BaCoNiO4 in R-3
functional: r2SCAN+U
net magnetic moment: 0.00 μB/atom

DyMg7 in R-3m
functional: DFT (PBE)
remark: 4f moments left out
net magnetic moment: 0.00 μB/atom

Pd2ZrS4 in I41/a
functional: DFT (r2SCAN)
net magnetic moment: 0.00 μB/atom

La4LiNiO8 in Cmmm
functional: r2SCAN+U
net magnetic moment: 0.00 μB/atom

RbNbF6 in Fm-3m
functional: DFT (PBE)
net magnetic moment: 0.00 μB/atom

O4PuSr in C2/m
functional: DFT (r2SCAN)
remark: the magnetic order is undecided
net magnetic moment: 0.33 μB/atom

Cl3TlV in Pnma
functional: r2SCAN+U
net magnetic moment: 0.00 μB/atom

2H-SSeW
functional: r2SCANh
net magnetic moment: 0.00 μB/atom

BiF5 in Immm
functional: r2SCAN+D4
net magnetic moment: 0.00 μB/atom

CoLiN2Sr2 in P42/mnm
functional: DFT (r2SCAN)
net magnetic moment: 0.33 μB/atom

H2Mg in Pmmm
functional: DFT (r2SCAN)
net magnetic moment: 0.00 μB/atom

Ti2OI2 in I4/mmm
functional: r2SCAN+rVV10
net magnetic moment: 0.00 μB/atom